Simulation summary

According to r²SCAN+D3(BJ), a sheet of ZrSn4S10 (C2/m, #12) (layer number N = 1) has an electron affinity of 5.67 eV.
At the hybrid DFT (HSE06) level, the (010) surface of MgCdSe2 (Cm) (8.5 Å film) shows an electron affinity of 3.68 eV.
According to hybrid DFT (HSE06), NaLiZnSe2(010) surface (C2/m, #12) (slab thickness = 8.1 Å) has an electron affinity of 2.70 eV.
According to DFT (r2SCAN), Hg2ZnSeTe2(010) surface (Cm, #8) (slab thickness = 6.6 Å) has an electron affinity of 4.07 eV.
At the DFT (r2SCAN) level, a sheet of HfTiSnS6 (remark: doubtful) shows an electron affinity of 5.84 eV.
At the optB88-vdW level, Sr4CaS5(100) surface (I4/mmm, #139) (slab thickness = 8.4 Å) shows an electron affinity of 2.34 eV.
At the HISS level, the (10-11) surface plane of geikielite (MgTiO3) (slab thickness = 4.2 Å) shows an electron affinity of 1.07 eV.
At the DFT (r2SCAN) level, the (110) surface of CoAsO4 (Imma) (8.0 Å film) shows an electron affinity of 5.01 eV.
According to DFT (r2SCAN), In3GaAlSb5(100) surface (Imm2, #44) (slab thickness = 6.8 Å) has an electron affinity of 4.52 eV.
At the MS-PBEl level, YbAl2Si2(11-20) surface (P-3m1, #164) (slab thickness = 4.1 Å) (remark: 4f levels left out) shows an electron affinity of 3.70 eV.
According to r²SCAN+D3(BJ)-ATM, Cs2TlRuF6(110) surface (Fm-3m, #225) (slab thickness = 13.0 Å) has an electron affinity of 3.54 eV.
At the MGGAC level, the (100) surface of CdSbSe2I (C2/m) (13.5 Å film) shows an electron affinity of 4.75 eV.
According to DFT-LDA, a sheet of Sn3Ge2S2Se8 (Cm, #8) (layer number N = 1) (remark: doubtful) has an electron affinity of 5.72 eV.
According to rev-vdW-DF2, the (11-20) surface of RbLi2YCl6 (R-3) (6.5 Å film) has an electron affinity of 2.62 eV.
At the DFT (r2SCAN) level, the (001) surface of In2S2Se (C2/c) (14.9 Å film) shows an electron affinity of 5.54 eV.
At the r²SCAN+D3(BJ) level, Ca2NCl(11-20) surface (P6_3/mmc, #194) (slab thickness = 7.2 Å) (remark: doubtful: the result may owe much to the strain of another method's geometry) shows an electron affinity of 1.50 eV.
According to DFT (r2SCAN), a (001) film of LiCaAs (film thickness ~8 Å) has an electron affinity of 1.69 eV.
According to hybrid DFT (HSE06), the (11-20) surface of CsCaSbBr6 (P312) (14.7 Å film) has an electron affinity of 3.18 eV.
At the MVS level, Sr2NH(11-20) surface (R-3m, #166) (slab thickness = 13.2 Å) shows an electron affinity of 0.89 eV.
According to DFT (r2SCAN), the (010) surface of HgSnS (P21/m) (6.0 Å film) (remark: doubtful) has an electron affinity of 3.99 eV.
At the TPSS level, Rb2PtH6(110) surface (Fm-3m, #225) (slab thickness = 8.9 Å) shows an electron affinity of 1.26 eV.
At the r²SCAN+D3(BJ) level, a sheet of In5GaTeSe5 (Cm, #8) (2 layers thick) (remark: doubtful) shows an electron affinity of 4.31 eV.
According to DFT (PBEsol), YScIn2N4(110) surface (P4mm, #99) (slab thickness = 11.7 Å) has an electron affinity of 3.20 eV.
At the optB88-vdW level, the (110) surface of SrPdTe (I41md) (4.7 Å film) shows an electron affinity of 3.51 eV.